Computed values

Calculations on CaAtBr in C2/m with r2SCAN+rVV10 yield an intralayer electron effective mass of 0.69 m0, a m*_DOS (electrons) of 1.8 m0, an electron effective density of states (Nc) at room temperature of 5.8e+19 cm^-3, an energy separation to the next conduction band of 0.00 eV, an effective mass of holes of 1.1 m0 and an in-plane hole effective mass m*h,∥ of 0.79 m0. Calculations on Sr2GaBiP in P21/m with r2SCAN+rVV10 yield an unscreened plasma frequency of 2.26 eV, a Fermi velocity vF (rms) of 3.81 ×10⁵ m/s, a resistivity–mean free path product (ρλ) of 39.2 ×10⁻¹⁶ Ω m², a minimum plasma energy ħω_p of 0.70 eV, a ħω_p (max) of 3.45 eV and a product of resistivity and electron mean free path along the most favourable axis of 17.4 ×10⁻¹⁶ Ω m². Calculations on Rb(H2SO4)(HSO4) in P21/c with DFT-r2SCAN yield a shear modulus of 7.8 GPa, a Young's modulus E of 20.2 GPa, a Poisson's coefficient ν of 0.29, a theoretical density of 2.58 g cm⁻³, a bulk modulus of 15.7 GPa and a Ranganathan–Ostoja-Starzewski anisotropy index of 0.48. With DFT-r2SCAN, we obtain for ScZr3F15 in R-3c a V/N of 12.3 A^3/atom.